Calculated properties

Ca incorporated on the Ga sublattice complexed with a Ga-site vacancy in wurtzite GaN (N↑ − N↓ equivalent to 0 μB at q = 0 and 1 μB at q = -1) was studied in HSE06 + one-dimensional multiphonon theory (remark: from an extrapolated curve; other routes probably dominate; such values missed their lab check badly, and real capture can be far faster), where its direct multiphonon capture cross-section at 300 K (hole capture at charge -1) equals 2.6e-16 cm², its direct multiphonon capture cross-section at 150 K (hole capture at charge -1) equals 2.1e-16 cm², its direct multiphonon capture cross-section at 450 K (hole capture at charge -1) equals 3.8e-16 cm², its direct multiphonon capture coefficient at 300 K (hole capture at charge -1) equals 2.6e-09 cm³/s and its activation energy of the capture cross-section near 300 K (hole capture at charge -1) equals 0.02 eV. Within r²SCAN + T-matrix, Pt incorporated on the Ga sublattice in zinc blende GaAs (net charge -1 e) (remark: not checked against measurements; the defect's scattering is probably a little low; a charged defect's resonance can depend on the cell's size; rough, as its electronic state depends on the k-points; sensitive to a small gap between the defect's levels) is found to have a lowest resonant phonon-scattering frequency (sharp or broad, from the scattering phase shifts) of 1.3 THz.